Ag2Cu7 (110) surface [Immm, #71], 8.4 Å thin film | r2SCAN | E_vac − E_F 4.63 eV
Ti2MoAl (110) surface [P4/mmm, #123], 11.4 Å thin film | rev-vdW-DF2 | E_vac − E_F 4.70 eV
Ti2GaN [R3m], (11-20) surface, 5.9 Å film | LDA | E_vac − E_F 3.30 eV
FeNi5Ga2 [I4/mmm], (100) surface, 9.2 Å film | PBEsol | E_vac − E_F 4.76 eV
Na2Li2IrO4 (001) surface [C2/m, #12], 12.0 Å thin film | r2SCAN | E_vac − E_F 2.57 eV
TaNbCo (110) surface [Fmmm, #69], 4.3 Å thin film | PBEsol | E_vac − E_F 4.19 eV
Hf3ZrCN2 (11-20) surface [R3m, #160], 4.8 Å thin film | PBEsol | E_vac − E_F 3.41 eV
HfZrAsP [R3m], (11-20) surface, 5.5 Å film | N12 | E_vac − E_F 3.73 eV
VHfTaO6 (100) surface [P42nm, #102], 9.5 Å thin film | PBEsol | E_vac − E_F 4.67 eV
Zr3MnAl3Si2 (10-10) surface [P-62m, #189], 17.0 Å thin film | r2SCAN+rVV10 | E_vac − E_F 3.69 eV
NbPt2Pd6 [C2/m], (001) surface, 11.8 Å film | HISS | E_vac − E_F 5.01 eV
YIrZn (100) surface [Cmcm, #63], 6.2 Å thin film | r2SCAN | E_vac − E_F 3.56 eV
Ba3SiCl2 [Immm], (100) surface, 7.0 Å film | HSE06 (remark: doubtful) | E_vac − E_F 1.84 eV
HfAuCuIn, slab cut parallel to the (110) plane, about 9 Å thick, with nickel in place of the outermost copper | r2SCAN | E_vac − E_F 4.36 eV
HfAuCuZn (110) surface [F-43m, #216], 4.5 Å thin film | PBEsol | E_vac − E_F 4.51 eV
YAu2In, (110) film, about 7 Å thick, with Cu for the outermost Au | HISS | E_vac − E_F 3.73 eV